- a-SiO2 with a surface OH coverage of 4.1 per nm², Mo(CO)6 adsorbed on a full inhibitor layer of butanoic acid (bound by nPrCOOH + OH* → C4H7O2* + H2O; 3.4 per nm²), less one molecule per cell,, cell footprint 1.45 nm²: transition-state theory on HSE06-D3(BJ)//r²SCAN+rVV10 (remark: not checked against measurements; one patch of a glass that a learned potential made; the slab has a lower form; with estimated vibrations) Arrhenius activation energy of molecular desorption (250 °C) 0.65 eV, log10 of the rate constant of molecular desorption in s⁻¹ (150 °C) 8.7, log10 of the rate constant of molecular desorption in s⁻¹ (250 °C) 10.2, log10 of the rate constant of molecular desorption in s⁻¹ (350 °C) 11.2
- a-Si3N4 surface bearing 4.3 NH2 groups and 4.3 NH groups per nm², tris(cyclopentadienyl)lanthanum adsorbed, cell footprint 1.16 nm²: transition-state theory on ωB97M-V//r²SCAN+rVV10 (remark: not checked against measurements; one patch of a glass that a learned potential made; the slab has a lower form) Arrhenius activation energy of molecular desorption (250 °C) 1.57 eV, log10 of the rate constant of molecular desorption in s⁻¹ (150 °C) 0.1, log10 of the rate constant of molecular desorption in s⁻¹ (250 °C) 3.7, log10 of the rate constant of molecular desorption in s⁻¹ (350 °C) 6.1, log10 of the rate constant of molecular desorption in s⁻¹ (450 °C) 7.8
- bare Pt(111), trichloro(cyclopentadienyl)hafnium adsorbed, 1.07 nm² cell: transition-state theory on r²SCAN+rVV10 (remark: its electronic state is in doubt) Arrhenius activation energy of molecular desorption (250 °C) 1.89 eV, log10 of the prefactor of molecular desorption in s⁻¹ (250 °C) 18.6, log10 of the rate constant of molecular desorption in s⁻¹ (150 °C) -4.0, log10 of the rate constant of molecular desorption in s⁻¹ (250 °C) 0.3, log10 of the rate constant of molecular desorption in s⁻¹ (350 °C) 3.3, log10 of the rate constant of molecular desorption in s⁻¹ (450 °C) 5.3
- bare W(110), bis(tert-butylimido)bis(dimethylamido)molybdenum adsorbed on a full inhibitor layer of trimethoxy(propyl)silane (bound by Si(nPr)(OMe)3 → SiC5H13O2* + CH2O* + ½ H2; 2.0 per nm²), less one molecule per cell,, 1.48 nm² cell: transition-state theory on rev-vdW-DF2//r²SCAN+rVV10 (remark: not checked against measurements; the reference layer relaxed to a lower form; with estimated vibrations) Arrhenius activation energy of molecular desorption (250 °C) 1.44 eV, log10 of the rate constant of molecular desorption in s⁻¹ (150 °C) 6.4, log10 of the rate constant of molecular desorption in s⁻¹ (250 °C) 9.7, log10 of the rate constant of molecular desorption in s⁻¹ (350 °C) 11.9
- bare (110) face of molybdenum, bis(tert-butylimido)bis(dimethylamido)molybdenum adsorbed on a full inhibitor layer of acetic acid (bound by AcOH → C2H3O* + O* + ½ H2; 3.9 per nm²), cell footprint 1.54 nm²: transition-state theory on r²SCAN+rVV10 (remark: not checked against measurements; with estimated vibrations) Arrhenius activation energy of molecular desorption (250 °C) 0.91 eV, log10 of the prefactor of molecular desorption in s⁻¹ (250 °C) 19.7, log10 of the rate constant of molecular desorption in s⁻¹ (150 °C) 8.9, log10 of the rate constant of molecular desorption in s⁻¹ (250 °C) 11.0, log10 of the rate constant of molecular desorption in s⁻¹ (350 °C) 12.4
- bare (0001) face of ruthenium, bis(ethylcyclopentadienyl)ruthenium adsorbed on a full inhibitor layer of butanal (bound by butanal → C4H7O* + ½ H2; 3.8 per nm²), cell footprint 1.57 nm²: transition-state theory on optB88-vdW//r²SCAN+rVV10 (remark: not checked against measurements; with estimated vibrations) Arrhenius activation energy of molecular desorption (250 °C) 0.85 eV, log10 of the rate constant of molecular desorption in s⁻¹ (150 °C) 8.1, log10 of the rate constant of molecular desorption in s⁻¹ (250 °C) 10.0, log10 of the rate constant of molecular desorption in s⁻¹ (350 °C) 11.3
- a-Al2O3 with a surface OH coverage of 7.2 per nm², MoO2Cl2 adsorbed on a full inhibitor layer of tris(dimethylamino)(methyl)silane (bound by SiMe(NMe2)3 + H* → SiC5H15N2* + C2H7N; 1.8 per nm²), less one molecule per cell,, cell footprint 1.11 nm²: transition-state theory on HSE06-D3(BJ)//r²SCAN+rVV10 (remark: not checked against measurements; one patch of a glass that a learned potential made; the slab has a lower form; with estimated vibrations) Arrhenius activation energy of molecular desorption (400 °C) 1.51 eV, log10 of the rate constant of molecular desorption in s⁻¹ (250 °C) 3.3, log10 of the rate constant of molecular desorption in s⁻¹ (400 °C) 6.6, log10 of the rate constant of molecular desorption in s⁻¹ (550 °C) 8.6
- a-HfO2 with a surface OH coverage of 6.7 per nm², methoxo(methyl)bis(methylcyclopentadienyl)hafnium adsorbed on a full inhibitor layer of butylphosphonic acid (bound by BuPO3H2 + OH* → PC4H10O3* + H2O; 3.3 per nm²), cell footprint 1.19 nm²: transition-state theory on ωB97M-V//r²SCAN+rVV10 (remark: not checked against measurements; one patch of a glass that a learned potential made; with estimated vibrations) Arrhenius activation energy of molecular desorption (250 °C) 0.95 eV, log10 of the rate constant of molecular desorption in s⁻¹ (150 °C) 7.4, log10 of the rate constant of molecular desorption in s⁻¹ (250 °C) 9.6, log10 of the rate constant of molecular desorption in s⁻¹ (350 °C) 11.1
- bare TiN(100), MoO2Cl2 adsorbed on a full inhibitor layer of thiophene (bound by thiophene → C4H3S* + ½ H2; 3.9 per nm²), 1.78 nm² cell: transition-state theory on rev-vdW-DF2//r²SCAN+rVV10 (remark: not checked against measurements; its electronic state is in doubt; with estimated vibrations) Arrhenius activation energy of molecular desorption (400 °C) 1.26 eV, log10 of the rate constant of molecular desorption in s⁻¹ (250 °C) 7.0, log10 of the rate constant of molecular desorption in s⁻¹ (400 °C) 9.7, log10 of the rate constant of molecular desorption in s⁻¹ (550 °C) 11.4
- bare (111) face of copper, 1-hexene adsorbed, cell footprint 0.88 nm²: transition-state theory on rev-vdW-DF2//r²SCAN+rVV10 (remark: this method missed its lab check on desorption) Arrhenius activation energy of molecular desorption (250 °C) 0.60 eV, log10 of the rate constant of molecular desorption in s⁻¹ (150 °C) 10.4, log10 of the rate constant of molecular desorption in s⁻¹ (250 °C) 11.8, log10 of the rate constant of molecular desorption in s⁻¹ (350 °C) 12.7
- bare C54-TiSi2(001), MoO2Cl2 adsorbed on a full inhibitor layer of acetylacetone (enol) (bound by Hacac → C5H7O2* + H*; 2.6 per nm²), less one molecule per cell,, 1.57 nm² cell: transition-state theory on r²SCAN+rVV10 (remark: not checked against measurements; the slab has a lower form; with estimated vibrations) Arrhenius activation energy of molecular desorption (400 °C) 4.16 eV, log10 of the prefactor of molecular desorption in s⁻¹ (400 °C) 19.2, log10 of the rate constant of molecular desorption in s⁻¹ (250 °C) -20.8, log10 of the rate constant of molecular desorption in s⁻¹ (400 °C) -11.9, log10 of the rate constant of molecular desorption in s⁻¹ (550 °C) -6.2